Computed values

BaC2O6Sr (Pm, #6) by MACE-MPA-0 (machine-learned potential) -> K0 51 GPa
Sc2TiGaO (P4/mmm) by PBEsol -> electronic DOS in a window of about ±0.2 eV centered on the Fermi energy 0.739 states/eV per atom, spin polarisation near the Fermi level -1.00 %, G_VRH 68.51 GPa, aggregate Young's modulus Y (VRH) 174.2 GPa, elastic stiffness c11 225.0 GPa, elastic stiffness c12 46.17 GPa